First-principles data

PBEsol + dilute-defect thermodynamics predicts that Al2Ca (Fd-3m) (0.2 at.% excess Ca) (remark: the same calculation in r2SCAN missed its lab check on diffusion in compounds; a lower path may exist) has an effective activation energy at 300 °C of diffusion by the Ca interstitial, formation plus migration of 3.61 eV.
PBEsol + dilute-defect thermodynamics gives Al$_{4}$Ca (I4/mmm) (off-stoichiometric, +0.2 at.% Al) (remark: the same calculation in r2SCAN missed its lab check on diffusion in compounds; a lower path may exist) an effective activation energy at 300 °C of diffusion by the Ca interstitial, formation plus migration (along c) of 5.21 eV.